| Formula | System | Method | Remark | Ni 2p3/2 binding energy shift relative to the substrate peak [eV] |
|---|---|---|---|---|
| bare NiSi(010), in the setting Pnma, whose b is the shortest axis | surface Ni atom (bonded to 4 Si, and to Cl of the adsorbate; 0.1 Å above the adsorbate-free surface's top heavy atom) beside intact adsorbed SiCl2, coverage 0.89 per nm² | PBEsol ΔSCF on r2SCAN+rVV10 geometries | its lab check passed, but had no case like this; the thin slab distorts; the surface is metastable, as it has a lower form; at best metastable, as a reacted form is lower | -0.87 |